DFT results

We ran r²SCAN ΔSCF on r²SCAN+rVV10 geometries on a C atom (in C7H11HfN; bonded to H, 2 C and Hf; one of 5 alike) of the adsorbed product of the step O-Hf(C5H5)(NMe2)2* + H → O-Hf(C5H5)(NMe2)* + HNMe2 (earlier: HfCp(NMe2)3 binds at O-H and loses NMe2 as HNMe2) on low-cristobalite SiO$_2$ (101) facet terminated by single silanols at 4.9/nm² (coverage 0.61 per nm²) (remark: not checked against measurements; the product may have lower forms) and found that its C 1s ΔBE relative to C bound to H, 2 C and Hf in gaseous CpHf[N(CH3)2]3 is -0.29 eV.

We ran r²SCAN ΔSCF on r²SCAN+rVV10 geometries on a C atom (in C2H3O2; bonded to 3 H and C) of reacted acetic acid (split into C2H3O2 (on Hf) and H (on O)) on bare a-HfO$_2$ (coverage 0.84 per nm²) (remark: not checked against measurements; one small patch, and a learned potential made the glass; other products may be lower) and found that its C 1s core-level shift (CLS) from the line of C with bonds to 3 H and to C in gas-phase AcOH is -1.03 eV, its initial-state C 1s CLS vs. C with 3 H and one C as nearest neighbors in AcOH vapor is 0.06 eV and its C 1s BE shift due to final-state effects (ref. C bound to 3 H and C in AcOH vapour) is -1.09 eV.